Calculated properties

crystal, space group, case, functional, remark, result
Cd2SnSiP4, I-4, In on Cd's site, a hydrogen-like model (on r2SCAN's band mass), a hydrogen-like estimate, "HSE06 donor charge transition level below the conduction band minimum 0.01 eV; distance of the deepest charge transition level from the closer band edge, calculated with HSE06 0.01 eV"
V3SiC2, P63/mmc, interstitial B, DFT-r2SCAN, -, B–host binding energy for a single guest atom -1.23 eV; volume occupied by a single inserted B atom 2.8 Å^3; change in total magnetic moment of the cell on adding one B atom 2.32 μ_B
La8Rh5Cu, I-4, -, DFT-r2SCAN, -, volume per atom 26.2 Å^3/atom
monoclinic Tl2F3, C2/m, -, DFT-r2SCAN, -, bulk elastic modulus 25 GPa
cubic ordered Mg0.75Cd0.25Se, P-43m, -, DFT-HSE06, -, calculated band gap Eg 2.98 eV
tetragonal Ho2VO4(PO4), I-4m2, -, DD-r2SCANH, 4f levels left out, calculated band gap Eg 6.01 eV
orthorhombic AuInSe2, Ibam, -, r2SCAN+rVV10, -, modulus of rigidity (G) 13 GPa; modulus of elasticity in tension 34 GPa
tetragonal spinel LiZnNbO4, -, -, DFT-r2SCAN, -, E_f(V_O) at the surface 4.71 eV